Simulation summary

gaseous NiH(iPr-amd)⁺, quartet, cation of: (N,N'-diisopropylacetamidinato)hydridonickel by B2GP-PLYP-D3(BJ)//ωB97X-D3(BJ) (remark: the doublet is spin-contaminated, so the true gap may differ much; a ground state's spin is unsure) => electronic spin-state splitting E_doublet − E_quartet 0.29 eV